Computed values

Task: estimate the r²SCAN+SOC result for the (101) NbAu₄ surface in I4/mmm (film 8.6 angstroms in thickness) (remark: doubtful: it includes the strain energy of another functional's geometry).
Answer: surface energy 1.46 J/m²

Task: estimate the HISS result for the (010) surface of SrHOI in Pnma (10.5 Å film) (remark: doubtful: it includes the strain energy of another functional's geometry).
Answer: surface energy 0.45 J/m²

Q: What does DFT (PBEsol) give for the (11-20) surface of ZrCuAl in P-6m2 (6.3 Å film)?
A: The surface energy is 1.99 J/m².

Q: What does MS-B86bl give for the (10-10) surface of Pd2AgSn2 in P-3m1 (3.9 Å film) (remark: doubtful: it includes the strain energy of another functional's geometry)?
A: The surface energy is 1.18 J/m².

Task: estimate the PET-OMAD-S (machine-learned potential) result for the (110) Hf₂Nb₂Zn surface in I4/mmm (film 7.0 angstroms in thickness).
Answer: surface energy 1.83 J/m²

Q: What does DFT (LDA) give for the (010) surface of Ba3NF3 in P21/m (4.0 Å film) (remark: doubtful: it includes the strain energy of another functional's geometry)?
A: The surface energy is 0.65 J/m².

Task: estimate the hybrid DFT (HSE06) result for the (112̄0) KIBr₂ surface in R3̄m (film 7.9 angstroms in thickness).
Answer: surface energy 0.07 J/m²

Task: estimate the hybrid DFT (HSE06) result for the (10-10) surface of CsMgI3 in P63/mmc (21.1 Å film).
Answer: surface energy 0.06 J/m²

Q: What does BEEF-vdW give for the (001) Ta₄Au surface in Fmmm (film 11.3 angstroms in thickness) (remark: doubtful: it includes the strain energy of another functional's geometry)?
A: The surface energy is 2.52 J/m².

Task: estimate the DFT (PBEsol) result for the (112̄0) BaBePH surface in P3m1 (film 13.9 angstroms in thickness).
Answer: surface energy 0.65 J/m²

Task: estimate the DFT (r2SCAN) result for the (101) Zr₅AlPb₂ surface in I4/mcm (film 12.3 angstroms in thickness).
Answer: surface energy 1.59 J/m²

Task: estimate the r²SCAN+D3(BJ) result for the (110) surface of ScHfAu4 in P4/mmm (5.0 Å film).
Answer: surface energy 1.54 J/m²

Q: What does hybrid DFT (HSE06) give for the (001) surface of Y2OS2 in P21/c (13.4 Å film)?
A: The surface energy is 0.79 J/m².

Q: What does DFT (r2SCAN) give for the (110) surface of BaSrIn in F-43m (14.4 Å film)?
A: The surface energy is 0.45 J/m².

Task: estimate the DFT (r2SCAN) result for the (101̄1) Ti₃In₂ surface in R3̄m (film 11.7 angstroms in thickness) (remark: doubtful: it includes the strain energy of another functional's geometry).
Answer: surface energy 1.48 J/m²

Task: estimate the DFT (r2SCAN) result for the (101̄0) Ta₅Mo surface in P3̄m1 (film 4.0 angstroms in thickness).
Answer: surface energy 3.00 J/m²

Task: estimate the hybrid DFT (HSE06) result for the (001) Ta₅NbMo₆ surface in Immm (film 20.3 angstroms in thickness) (remark: doubtful: it includes the strain energy of another functional's geometry).
Answer: surface energy 2.99 J/m²

Task: estimate the DFT (r2SCAN) result for the (001) CrPd₄ surface in I4/m (film 7.7 angstroms in thickness) (remark: not the ground state).
Answer: surface energy 1.71 J/m²

Q: What does DFT (PBEsol) give for the (110) fergusonite lanthanum niobate surface in C2/c (film 4.9 angstroms in thickness)?
A: The surface energy is 0.91 J/m².

Q: What does DFT (r2SCAN) give for the (10-10) surface of MgYSc2Zn4 in R-3m (4.1 Å film)?
A: The surface energy is 1.32 J/m².

Q: What does r²SCAN+SOC give for the (100) Ag₂GeSTe₂ surface in Cmc2₁ (film 13.0 angstroms in thickness) (remark: doubtful: it includes the strain energy of another functional's geometry)?
A: The surface energy is 0.11 J/m².

Q: What does rMS-RPBEl give for the (110) Ti₂Fe surface in I4/mmm (film 10.4 angstroms in thickness) (remark: doubtful: it includes the strain energy of another functional's geometry)?
A: The surface energy is 2.10 J/m².

Task: estimate the DFT (LDA) result for the (010) TaW₄Mo surface in P2₁/m (film 8.9 angstroms in thickness) (remark: doubtful: it includes the strain energy of another functional's geometry).
Answer: surface energy 3.50 J/m²

Task: estimate the hybrid DFT (HSE06) result for the (010) surface of Tl4SSe in C2/m (8.7 Å film) (remark: doubtful: it includes the strain energy of another functional's geometry).
Answer: surface energy 0.19 J/m²